DFT results

Q: What does optB88-vdW//rev-vdW-DF2 give for AlHCl2* → AlCl2* + H* on the Al-terminated Al3Ta(110) surface (remark: this method puts whole depositions too far uphill)?
A: The energy of reaction with all species adsorbed separately is 0.70 eV.

Q: What does r2SCAN+rVV10 give for the reaction O-H* + O-W(NtBu)2(NMe2)* → (O)2W(NtBu)2* + HNMe2 (later ligand exchange; following O-H* + W(NtBu)2(NMe2)2 → O-W(NtBu)2(NMe2)* + HNMe2; the grafted W is bonded to one O of the surface) on amorphous SiO2 with 4.1 OH per nm² (1.45 nm² cell) (remark: one patch of a glass that a learned potential made)?
A: The ΔE_ZPE of activation is -0.01 eV.

Q: What does harmonic transition-state theory on RPBE//rev-vdW-DF2 give for the elementary step H2O* + I* → HI* + OH* on hexagonal MoSi2(10-11) with Si termination?
A: The log10 of the reverse reaction rate per site in s⁻¹ at unit coverages and 300 °C is 9.2.

Q: What does optB88-vdW//rev-vdW-DF2 give for the SiI(a) → I(a) + Si(a) dissociation step on the Cu(111) facet (remark: the same calculation in rev-vdW-DF2 missed its lab check; the saddle is mainly another motion than the bond's breaking)?
A: The forward barrier Ea,fwd, referenced to the adsorbed reactant is 0.19 eV.

Task: estimate the ωB97M-V//ωB97X-D3(BJ) result for the gas-phase dissociation TeMe⁺ → Te + CH3⁺ (remark: not checked against measurements).
Answer: fragmentation energy at 0 K 3.63 eV

Task: estimate the LAK on r2SCAN geometries result for an H atom (of a hydroxyl; nearest O at 0.969 and 2.42 Å; its O has Zn at 2.06 Å (which has 4 O), Zn at 2.07 Å (4 O), In at 2.24 Å (6 O)) at interstitial H (charge -1; as a hydroxyl; nearest metals Zn at 2.6 Å, Zn at 2.7 Å, In at 2.7 Å, In at 2.9 Å and Zn at 3.4 Å) in amorphous InGaZnO4 (remark: such values missed their lab check, which had only other elements; a learned potential made the glass; it may ionize in a larger cell; metals trap two of the electrons, and in HSE06 such forms are almost never as stable as charge +1).
Answer: NQCC C_Q for ²H 0.294 MHz and asymmetry parameter η of the electric field gradient tensor 0.01

Q: What does PBE0-D3(BJ)//ωB97X-D3(BJ) give for gaseous C5F10O (name: perfluoro(3-methyl-2-butanone)) (remark: this method's mean absolute error is over its lab check's limit)?
A: The AEA is 1.60 eV.

Task: estimate the PBEsol + non-self-consistent spin-orbit coupling on rescaled r2SCAN geometries result for a free-standing (11-20) nanofilm (thickness 0.32 nm) of Pd2Si (P-62m, no. 189) (5 atomic layers, unlike faces with the top one Pd-terminated and cut 0.44 Å above the next Pd layer).
Answer: N(EF) 0.476 states/(eV atom)